Q: What does r2SCAN give for Hf2NbTi2C5 (Imm2)?
A: The calculated bandgap is 0.00 eV.

Task: estimate the PBE0 result for Bi4Ti3O12 (C2/m).
Answer: calculated bandgap 3.93 eV
Experiment gives Bi4Ti3O12 (phase not stated) a band gap of 3.2 eV.